{"formula": "diamond cubic silicon", "case": "C_i-B_Si, charge 0, spin 1/2, about C2v symmetry, nucleus: Si with 1 C at 1.87 Å and 3 Si at 2.34 to 2.44 Å, 1.87 Å from the atom with the most spin, mean of 2 alike", "xc": "r2SCAN on HSE06 geometries", "Voronoi spin population of the atom [electrons]": 0.005}